Computed values

Q: What does DFT (r2SCAN) give for an O atom (bonded to 3 In and 1 Zn; 3.97 Å from the defect) at interstitial H (charge -1; as a hydroxyl; nearest metals Zn at 2.2 Å, In at 2.4 Å, In at 2.6 Å, In at 2.7 Å and Ga at 3.0 Å) in amorphous 3:1:2 indium-gallium-zinc oxide (remark: not checked against measurements; a learned potential made the glass; metals trap two of the electrons, and in HSE06 such forms are almost never as stable as charge +1; without the cell's charged background, about 0.2 eV higher per unit of positive charge; with the core hole its sign may differ)?
A: The initial-state O 1s binding energy relative to the average for oxygen in the defect-free film is 0.18 eV and the initial-state O 1s core-level binding energy shift relative to the same atom in the defect-free structure is -0.04 eV.

Q: What does transition-state theory on r2SCAN+rVV10 give for the reaction O-H* + Hf(NMe2)4 → O-Hf(NMe2)3* + HNMe2 (Hf(NMe2)4 = tetrakis(dimethylamido)hafnium) at a full inhibitor layer of aniline (bound by aniline + OH* → C6H6N* + H2O; 3.6 per nm²) on native cobalt oxide, modelled as wurtzite CoO(0001) with 5.7 bridging OH/nm² (at a gas pressure of 10 Pa, in a 1.40 nm² simulation cell) (remark: not checked against measurements; a product has no bond to the surface, and might desorb; a surface atom is drawn up, over an unknown barrier; with estimated vibrations)?
A: The log10 of the net rate per site in s⁻¹ at 150 °C, for this reaction in the absence of competing ones is -11.9, the log10 of the net rate per site in s⁻¹ at 250 °C, for this reaction in the absence of competing ones is -11.1 and the log10 of the net rate per site in s⁻¹ at 350 °C, for this reaction in the absence of competing ones is -10.5.

Task: estimate the ωB97M-V//PBE0-D3(BJ) result for the gas-phase reaction InMe3(NHMe2) → InMe3 + HNMe2 (remark: this method missed its lab check).
Answer: BDE_298 78.3 kJ/mol, ΔG_rxn at 298 K and 1 bar 30 kJ/mol, ΔG_rxn at 500 K and 1 bar -3 kJ/mol and ΔG_rxn at 700 K and 1 bar -36 kJ/mol

Task: estimate the HISS result for interstitial Li in α-quartz SiO2 (space group P3221) (net spin 0 μB at charge +1 and 1 μB at charge 0) (remark: one charge is never the lowest (negative U)).
Answer: mass-weighted structural difference ΔQ = (Σ mi ΔR_i²)^½ between charge states +1 and 0 4.71 amu^½ Å and maximum atomic displacement between charge states +1 and 0 0.55 Å

Q: What does RPBE give for a vacancy in face-centered cubic aluminium (remark: the same calculation in PBEsol missed its lab check)?
A: The Ω_rel is -5.4 Å³, the biaxial strain coefficient of the formation energy, (111) plane, tensile strain positive is 28 meV/% and the dE_f/dε (uniaxial stress ∥ [100], tensile ε > 0) is 7 meV/%.

Q: What does LAK on r2SCAN geometries give for an O atom (bonded to 1 In and 2 Ga; 3.51 Å from the defect) at an O vacancy (charge 0; the missing O was bonded to 2 In and 2 Zn; nearest metals In at 1.4 Å, Zn at 1.8 Å, In at 2.4 Å, Zn at 2.8 Å and In at 3.8 Å) in amorphous InGaZnO4 (remark: such values missed their lab check; a learned potential made the glass)?
A: The nuclear quadrupole coupling constant C_Q of ¹⁷O is 5.22 MHz.

Q: What does r2SCAN+rVV10 give for one CH4 molecule in hydrogenated amorphous carbon (a-C:H, 36 at.% H, C96H54 cell) (static, min.-energy site, 1 cell, d(center–nearest atom) = 2.8 Å in pristine glass, min. contact d(H···H) = 2.33 Å) (remark: the glass is a bond-switching model)?
A: The 13th highest guest harmonic frequency in the frozen-host approximation is 110 cm⁻¹ and the 14th highest guest harmonic frequency in the frozen-host approximation is 90 cm⁻¹.

Task: estimate the DFT (r2SCAN) result for Mo at the (11-24)[1-100] symmetric tilt grain boundary in hcp Ru (1.55 solute atoms per nm²) (remark: this method missed its lab check).
Answer: lowest segregation energy E_seg,min with respect to the most stable solute site in bulk Ru (negative if bound) -0.16 eV

Task: estimate the HSE06-D3(BJ)//r2SCAN+rVV10 result for the reaction SiMe3(NMe2) → SiMe3* + NMe2* (with further changes of bonds; SiMe3(NMe2) = (dimethylamino)trimethylsilane) on hydroxylated hexagonal La2O3(0001) (10.0 OH/nm²) (in-plane cell area 1.20 nm²) (remark: not checked against measurements; other bonds change too; the slab has a lower form; the surface has many forms, and lower ones may exist).
Answer: final-state energy with products adsorbed, relative to reactants at infinite separation -1.90 eV

Task: estimate the hybrid DFT (HSE06) result for a Ti substitutional on Hf in ordered Hf0.5Zr0.5O2 (space group Pc, no. 7) (polar orthorhombic phase, Hf and Zr in alternate (001) planes, charge -2, spin 1, about C1 symmetry).
Answer: total hafnium spin population 0.03 electrons, total oxygen spin population 0.25 electrons, total titanium spin population 1.64 electrons and total zirconium spin population 0.09 electrons

Task: estimate the r2SCAN+rVV10 result for a single Ru adatom on one layer of pseudomorphic Pd on W(110) (remark: the added element's arrangement is assumed).
Answer: d_min(adatom–Pd) at the saddle point of the lowest-energy hopping path 2.51 Å, zTS − z_top(clean) for the lowest-barrier hop 2.05 Å, Bader partial charge at the lowest-barrier hop's transition state 0.14 e and abs(μ_spin) on the adatom (Hirshfeld, easiest-hop saddle) 2.87 μB

Q: What does harmonic transition-state theory on RPBE//rev-vdW-DF2 give for MoO2Cl2* → MoOCl2* + O* on Mo(321) precovered with 10.8 O/nm² (slab cell with a surface area of 1.11 nm²) (remark: the barrier may be far too high, as the path may not begin at the reactant's lowest pose; the saddle has no imaginary mode on a rigid slab; the layer rearranges into a higher form than its reference, and a lower one may exist; an earlier saddle may be higher; may be too fast, as any rise to the separated fragments isn't counted)?
A: The log10(sr) at 300 °C, with sr the reactive sticking coefficient without blocking by the layer is -7.9.